First-principles data

tetragonal Co₄Ge₄In₂Sr (I-42m) | hybrid DFT (HSE06) | calculated minimum direct energy gap 0.66 eV | calculated SOC-corrected band gap 0.44 eV
monoclinic F₅GeTl (C2/c) | hybrid DFT (HSE06) | calculated minimum direct energy gap 5.65 eV | calculated SOC-corrected band gap 5.53 eV | calculated minimum vertical band gap in the presence of SOC 5.55 eV
monoclinic FePa₂S₆ (P2₁/c) | hybrid DFT (HSE06) | calculated minimum direct energy gap 1.30 eV | calculated SOC-corrected band gap 1.17 eV
NaPbMoF6 (P-31c) | hybrid DFT (HSE06) | calculated minimum direct energy gap 3.92 eV